Q: What does r2SCAN+rVV10 give for the NaBr (100) [Fm-3m]/MgSiAs2 (101) [I-42d] interface, coincidence cell 2?
A: The work of separation is 0.289 J/m², the shortest distance across is 2.66 Å and the interface dipole is -1.07 eV.

Task: estimate the r2SCAN+rVV10 result for bilayer SnPS3 (remark: this method failed a lab check: work of separation).
Answer: work of separation 0.216 J/m²

Task: estimate the r2SCAN+rVV10 result for a two-layer GaSnTe slab (remark: this method failed a lab check: work of separation).
Answer: work of separation 0.241 J/m²

Q: What does r2SCAN meta-GGA give for a Pd2Si/AlAs (110) stack?
A: The interface energy is 1.04 J/m².

Task: estimate the r2SCAN meta-GGA result for Pd3In7 (Im-3m, #229).
Answer: calculated band gap 0.00 eV

Task: estimate the r2SCAN+rVV10 result for the CaO (100) [Fm-3m]/Na2HgO2 (001) [I4/mmm] interface, coincidence cell 2.
Answer: work of separation 0.340 J/m², shortest distance across 2.71 Å and interface dipole 0.642 eV

Task: estimate the DFT (PBEsol) result for NiCuAl3 (P3m1).
Answer: bulk modulus 130 GPa

Q: What does r2SCAN+rVV10 give for the Ni2Si (100) [Pnma]/CuI (110) [F-43m] interface?
A: The shortest distance across is 2.30 Å and the interface dipole is 0.149 eV.

Task: estimate the r2SCAN+rVV10 result for the WS2 (0001) [P6_3/mmc]/B6O (0001) [R-3m] interface.
Answer: work of separation 0.404 J/m², shortest distance across 2.43 Å and interface dipole -0.0460 eV

Task: estimate the r2SCAN+rVV10 with HSE06 band edges result for F-43m GaSb(111)A on R-3c Al2O3(0001).
Answer: valence offset (film less substrate) 4.82 eV and conduction offset (film less substrate) -2.76 eV

Task: estimate the r2SCAN+rVV10 result for the Nb6C5 (021) [C2/m]/LiF (100) [Fm-3m] interface.
Answer: shortest distance across 2.26 Å and interface dipole 1.30 eV

Task: estimate the r2SCAN+rVV10 result for F-43m ZnTe(110) on Ama2 Sr2SnS4(100).
Answer: work of separation 0.624 J/m², shortest distance across 2.36 Å and interface dipole 1.04 eV

Task: estimate the r2SCAN+rVV10 result for the GaSb (110) [F-43m]/MnO2 (110) [P4_2/mnm] interface.
Answer: work of separation 1.62 J/m², shortest distance across 1.87 Å and interface dipole -2.57 eV

Q: What does r2SCAN+rVV10 with HSE06 band edges give for HfO2 (111) [Fm-3m] contacted by W (110) [Im-3m] (remark: this method failed a lab check: a barrier's change between two metals on one substrate)?
A: The electron barrier is 1.48 eV and the hole barrier is 3.95 eV.

Task: estimate the r2SCAN+rVV10 with HSE06 band edges result for P63/mmc Ti(0001) on P63mc ZnO(11-20) (remark: this method failed a lab check: a barrier's change between two metals on one substrate).
Answer: electron barrier -0.132 eV and hole barrier 2.65 eV

Q: What does r2SCAN+rVV10 give for the LuRh2 (100) [Fd-3m]/CaO (100) [Fm-3m] interface (remark: this method failed a lab check: work of separation)?
A: The work of separation is 1.30 J/m².